crystal & symmetry & case & theory & result \\
\hline
tetragonal KReO$_4$ (potassium perrhenate) & I4$_1$/a, no. 88 & neutral missing K atom, 24-atom supercell & HSE06 hybrid DFT & calculated widest DOS gap near the Fermi level E$_F$ 4.744 eV; calculated HOMO-LUMO gap 0.238 eV; total magnetic moment per cell 1 Bohr magnetons; largest single-site spin moment (m$_{max}$) 0.228 Bohr magnetons \\
monoclinic HfMo$_4$N$_8$W$_3$ & Pm, no. 6 & substitutional O impurity at the N site (site 2 of 8), 1 out of 16 & DFT (PBEsol) & substitutional energy -1.24 eV \\